DFT results

Crystal  Space group  System  Method  Remark  N<sub>unpaired</sub> (q = +3)  N<sub>unpaired</sub> (q = 0)  N<sub>unpaired</sub> (q = -1)
YGaS3  Ama2  N on S's site, site 4b at 0.25 0.28 0.23  r²SCAN+rVV10 with HSE06 band edges  further charges may be stable  0.00  1  0.00